compound, case, functional, remark, result
"SO2 adsorbed on silanol-terminated α-quartz SiO2(0001), 9.7 geminal Si–OH nm⁻²", "coverage 0.70 per nm², intact", r²SCAN+rVV10, this method missed its lab check, adsorption energy (negative if bound) -0.37 eV
SiH2Cl2 adsorbed on bare β-Ga2O3(010), "coverage 0.73 per nm², intact", ωB97M-V//r²SCAN+rVV10, "not checked against measurements; the surface is metastable, as it has a lower form; at best metastable, as a reacted form is lower in r2SCAN+rVV10", adsorption energy (negative if bound) -2.17 eV
TiCl4 adsorbed on amorphous Al2O3 (F: 7.2 nm⁻²), "coverage 0.90 per nm², intact", RPA+rSE@PBEsol//r²SCAN+rVV10, "not checked against measurements; partly dissociated, with a bond stretched by over 18%; one small patch, and a learned potential made the glass; the surface is metastable, as it has a lower form; a bond of the surface opens", adsorption energy (negative if bound) -1.49 eV
WOF4 on an otherwise clean Cu(111) surface, "coverage 1.14 per nm², intact", vdW-DF2, the same calculation in r2SCAN+rVV10 missed its lab check, adsorption energy (negative if bound) -0.40 eV
C2H4 adsorbed on amorphous Si3N4 with 4.3 NH2 and 4.3 NH per nm², "coverage 0.86 per nm², intact", r²SCAN+rVV10 in VASP, "not checked against measurements; one small patch, and a learned potential made the glass; the surface is metastable, as it has a lower form; at best metastable, as a reacted form is lower in r2SCAN+rVV10", adsorption energy (negative if bound) -0.34 eV
Si(100)-(2×1) with one F on each dimer atom and adsorbed SiH3(NiPr2), "coverage 0.85 per nm², intact", ωB97M-V//r²SCAN+rVV10, "not checked against measurements; at best metastable, as a reacted form is lower in r2SCAN+rVV10", adsorption energy (negative if bound) -0.62 eV
CF2 adsorbed on the hydroxylated monoclinic ZrO2 (-111) surface (4.5 bridging OH/nm²), "coverage 0.75 per nm², intact", r²SCAN+rVV10, "not checked against measurements; at best metastable, as a reacted form is lower in r2SCAN+rVV10", adsorption energy (negative if bound) -1.80 eV
"Pt(MeCp)Me3 adsorbed on hydroxylated anatase TiO2(001), with 4.7 terminal OH per nm²", "coverage 0.78 per nm², intact", rev-vdW-DF2//r²SCAN+rVV10, not checked against measurements; the real surface's reconstruction is left out, adsorption energy (negative if bound) -0.65 eV
Rh(acac)(cod) adsorbed on Rh(211), "acac: acetylacetonate, cod: 1,5-cyclooctadiene", r²SCAN+rVV10//rev-vdW-DF2, the same calculation in rev-vdW-DF2 missed its lab check; the slab's lower magnetic state isn't used, "adsorption energy (negative if bound) -3.62 eV; formation energy (against Rh(s), CH4(g), H2O(g) and H2(g)) 11.54 eV"
Ni(EtCp)2 adsorbed on Ni/Si-terminated NiSi(111) precovered with 2.6 Si per nm², 1.54 nm² cell, RPBE//rev-vdW-DF2, the same calculation in rev-vdW-DF2 missed its lab check on clean surfaces, adsorption energy (negative if bound) -0.34 eV; change in adsorption energy from the clean surface (positive if weaker) 0.25 eV
Al(CH3CH(CH2)CH3)2(acac)* on Al–Ir-terminated IrAl(110), acac: acetylacetonate, optB88-vdW//rev-vdW-DF2, the same calculation in rev-vdW-DF2 missed its lab check, "adsorption energy (negative if bound) -1.98 eV; formation energy (against Al(s), CH4(g), H2O(g) and H2(g)) 6.15 eV"
"TiCl4 adsorbed on OH-terminated 4H-SiC(0001), with one OH on each top Si atom", "coverage 1.02 per nm², intact", RPBE-D3//r²SCAN+rVV10, not checked against measurements; an idealized termination, adsorption energy (negative if bound) -0.39 eV
"EtSH adsorbed on AlN(0001), with NH2 on three in four of the top Al atoms and NH3 on the rest", "coverage 1.00 per nm², intact", ωB97M-V//r²SCAN+rVV10, not checked against measurements; the slab has an unscreened polarization field, adsorption energy (negative if bound) -0.40 eV
Ge(100)-(2×1) with one H on each dimer atom and adsorbed TiCl4, "coverage 0.78 per nm², intact", r²SCAN+rVV10, not checked against measurements, adsorption energy (negative if bound) -0.43 eV
SiCl3I on the Si-terminated (111) surface of C54-phase TiSi2, -, rev-vdW-DF2, this method missed its lab check, "adsorption energy (negative if bound) -0.46 eV; formation energy (against HCl(g), SiH4(g), HI(g) and H2(g)) -3.46 eV"
AlH2I adsorbed on Al/Co-terminated CoAl(110), -, rev-vdW-DF2, "this method missed its lab check; some starts fell apart, so it may be short-lived", "adsorption energy (negative if bound) -3.62 eV; formation energy (against Al(s), HI(g) and H2(g)) -3.68 eV"
NH3 adsorbed on the fluorinated m-HfO2(-111) surface with a surface F density of 18.3 nm⁻², "coverage 0.76 per nm², intact", HSE06-D3//r²SCAN+rVV10, "not checked against measurements; the surface is metastable, as it has a lower form; a bond of the surface opens", adsorption energy (negative if bound) -1.43 eV
otherwise bare InP(110) slab with adsorbed InMe3, "coverage 0.68 per nm², intact", ωB97M-V//r²SCAN+rVV10, "the same calculation in r2SCAN+rVV10 missed its lab check; partly dissociated, with a bond stretched by over 18%; at best metastable, as a reacted form is lower in r2SCAN+rVV10", adsorption energy (negative if bound) -1.44 eV
"atomic Cl adsorbed on a free monolayer of MoS2, with one top S in 16 missing", coverage 0.72 per nm², HSE06-D3//r²SCAN+rVV10, not checked against measurements, adsorption energy (negative if bound) -3.56 eV; adsorption energy (against half a free Cl2 molecule) -2.25 eV
Si2H6 adsorbed on F-precovered Mo(110) with 7.1 F atoms per nm², 1.12 nm² cell, optB88-vdW//rev-vdW-DF2, "the same calculation in rev-vdW-DF2 missed its lab check on clean surfaces; the layer rearranges into a higher form than its reference, and a lower one may exist; an adsorbate has partly split; an adsorbed state may be short-lived; it may split as it lands", adsorption energy (negative if bound) -2.15 eV
AlCl3 adsorbate on a substrate-free WSe2 monolayer, "coverage 0.66 per nm², intact", ωB97M-V//r²SCAN+rVV10, "not checked against measurements; counts from the monomer, though the vapour can be largely dimers", adsorption energy (negative if bound) -0.82 eV
NH2 on an otherwise clean Ru(0001) surface, "coverage 0.99 per nm², intact", RPA@PBEsol//r²SCAN+rVV10, -, adsorption energy (negative if bound) -3.02 eV
IrF5 adsorbed on Si-terminated IrSi(011) (axes b < a < c), -, optB88-vdW//rev-vdW-DF2, "the same calculation in rev-vdW-DF2 missed its lab check; some starts fell apart, so it may be short-lived", "adsorption energy (negative if bound) -5.86 eV; formation energy (against Ir(s), HF(g) and H2(g)) 0.09 eV"
Ir(acac)(CO)2 adsorbed on Ir(111) precovered with 5.6 CO per nm², "1.61 nm² cell, acac: acetylacetonate", optB88-vdW//rev-vdW-DF2, the same calculation in rev-vdW-DF2 missed its lab check on clean surfaces, adsorption energy (negative if bound) -2.16 eV; change in adsorption energy from the clean surface (positive if weaker) 0.84 eV